DFT results

r²SCAN, against HSE06's band edges predicts that Ag at an interstitial site (Agᵢ) in K₂Zn₂O₃ (P2₁/c, #14) has a defect's deepest level, from the nearer band edge of 0.06 eV.